First-principles data

Sr3H10B2F2 (space group P2_1/c) by PBEsol ΔSCF -> Ce³⁺ Stokes shift 0.50 eV